First-principles data

At the DFT (r2SCAN) level, AlIn2N4Y (Pm) shows a hole mass (harmonic mean over directions) of 1.500 m_e.
According to DFT (r2SCAN), GaN (Cmc2_1) has a bulk modulus of 194 GPa. Measurements on GaN (hexagonal, P63mc) find a bulk modulus of 188 GPa.